DFT results

Mg2Zn2S3Se [Pmm2] by HSE06 => computed band gap 3.33 eV